Crystal; Symmetry; Theory; Result
RhCoZnSn; F-43m; MS-B86bl; "density of states within about 0.2 eV of the Fermi level 0.434 states/eV per atom; mean Fermi velocity 6.254 10⁵ m/s; spin polarisation near the Fermi level 12.93 %; largest spin moment on one atom 1.162 μB"
Pd2 Si1 Y1; Pnma; MACE-MPA-0 (machine-learned potential); volume 18 Å³ per atom